Computed values

| Crystal | System | Theory | Remark | Result |
|---|---|---|---|---|
| amorphous InGaZnO4 with 6.9 OH per nm² | Cl atom (bonded to Ga of the surface) of reacted MoO2Cl2 (split into ClMoO2 (on O) and Cl (on Ga)), coverage 0.86 per nm² | PBEsol ΔSCF on r2SCAN+rVV10 geometries | its lab check passed, but had no case like this; one small patch, and a learned potential made the glass; the surface is metastable, as it has a lower form; other products may be lower | Cl 2p3/2 XPS binding energy referred to the vacuum level of the surface before adsorption and calibrated to a single measured peak 203.44 eV |
| diamond cubic silicon | Mn_Si, net magnetization 2 μB (q = +1), 3 μB (q = 0) | HISS | may be a broken-symmetry spin state; such values missed their lab check | photon energy of vertical emission on electron capture at charge +1, if radiative 0.89 eV; vertical photoionization energy for electron emission from charge state 0 1.14 eV; Eem for hole capture at q = 0 (vertical, if radiative) 0.28 eV; Franck-Condon photoionization energy for hole release from charge +1 0.53 eV |
| clean Ru(0001) surface | reaction Ru(chd)(CO)3 → Ru(chd)(CO)2* + CO* (Ru(chd)(CO)3 = tricarbonyl(1,3-cyclohexadiene)ruthenium) at a full inhibitor layer of pyridine (bound by pyridine → pyridine*; 2.5 per nm²), less one molecule per cell,, A = 1.57 nm² per cell | optB88-vdW//r2SCAN+rVV10 | not checked against measurements; from a constrained structure, not a true saddle; other bonds change too | apparent barrier (transition state vs. separated reactants) -3.36 eV; change in transition-state energy due to the inhibitor (inhibited − uninhibited, most favorable site on each) -0.13 eV |
| α-cristobalite SiO2(101) surface with 4.9 single silanol groups per nm² | ordered monolayer of the aminosilane C14H16F17NSi (O-H* + R-SiMe2(NMe2) → O-SiMe2R* + HNMe2, R = 1H,1H,2H,2H-perfluorodecyl), areal density 2.45 nm⁻², 2-molecule supercell | r2SCAN+rVV10 on rev-vdW-DF2 geometries | not checked against measurements | monolayer formation energy per molecule from the uncoated substrate and the vapor (negative values favorable) -1.60 eV |
| monoclinic hafnium oxide | O_i–Si_Hf complex, charge +1, spin 1/2, about C1 symmetry, nucleus: O with 3 Hf at 2.04 to 2.10 Å, 2.51 Å from the atom with the most spin | PBEsol on HSE06 geometries | - | ¹⁷O hyperfine coupling (Axx + Ayy + Azz)/3 -3.13 MHz; ¹⁷O anisotropic hfi parameter (A∥ − a)/2 -5.60 MHz; ¹⁷O nuclear quadrupole coupling e²Qq/h 2.08 MHz; spin-up minus spin-down electron count in the atom's Voronoi cell 0.034 electrons |
| Mo(110)-(2×1) with 0.5 ML of O in threefold hollow sites | C atom (bonded to 3 H and Si; one of 3 alike) of intact adsorbed SiHMe3, surface coverage 0.89 nm⁻² | r2SCAN on r2SCAN+rVV10 geometries | at best metastable, as a reacted form is lower; the hole is probably overscreened in this small cell | Q_Bader of C (final state, incl. core-hole charge) -1.42 e; core-hole-induced increase in the adsorbate's Bader electron count (overestimates CT) 0.26 |
| unsupported (110) nanosheet comprising 8 cationic layers of orthorhombic Pca21-ZrO2 | top and bottom surfaces each with 5 adsorbed H2O per 37 Å² cell, polar direction c | r2SCAN+rVV10 | the same calculation in HSE06 missed its lab check; some molecules are loosely bound and turn easily; sensitive to the arrangement of H; the k-mesh can miss a band edge | bulk-referenced ionization potential (average of the two surfaces) 5.76 eV |
| gaseous Ru(NMe2) | name: (dimethylamido)ruthenium | B2GP-PLYP-D3(BJ)//ωB97X-D3(BJ) | not checked against measurements | VEA 0.54 eV; EA (adiabatic) 0.58 eV; anion VDE 0.59 eV |
| N vacancy with added F near the interface of SiO2 on the polar faces of GaN | at a depth of 1.3 Å in GaN, measured from interface 1 between its Ga face (0001) and SiO2 | TASK | one site in one model; shallow levels aren't counted; its depth differs with its charge | stable charge state at the VBM of GaN 2 e; favored charge state under n-type-limit conditions, EF = EC of GaN 0.00 e |
| hydroxylated α-Al2O3(1-102), with 4.1 terminal OH and 4.1 bridging OH per nm² | recoil ejection of OH from the surface, 6.946 eV center-of-mass recoil of OH along the outward normal, with its O atom 0.75 Å below the highest atom and 1 O-Al bond to the substrate, cell area 1.22 nm², T = 0 K, one trajectory | r2SCAN molecular dynamics | - | largest displacement of any substrate atom when the OH fragment breaks free of the surface 0.37 Å |